tetragonal Mg3Ge2 (100) surface (space group P43212), 8.0 Å film by r²SCAN => surface formation energy 0.62 J/m2
monoclinic Mn2Fe4Co3Ni3 (space group Pm), Ge atom occupying a Ni lattice site (site 2 of 3), 1 in 12 by GGA-PBEsol (remark: doubtful) => N(E) within ~0.4 eV of EF 1.304 states/eV per atom, degree of spin polarisation around EF 12.90 %, M_tot per cell 53.02 μB, largest single-site spin moment (m_max) 2.378 μB